Calculated properties

compound; symmetry; functional; V/N [Å³ per atom]
Rb2BiReO6; R3m; r2SCAN meta-GGA; 21